| Compound | Space group | System | Theory | Hole mass (harmonic mean over directions) [m_e] |
|---|---|---|---|---|
| YHBrI | P-3m1 | sheet, 3 layers | r²SCAN+rVV10 | 1.002 |
| hexagonal SnSSe | P6$_{3}$mc | - | LAK | 0.906 |